Calculated properties

formula & symmetry & system & method & volume per atom [Å^3/atom] \\
\hline
monoclinic AuCu$_{3}$Sn$_{4}$ & P2/m & -1.5% uniaxial strain along [100] & DFT-PBEsol & 19 \\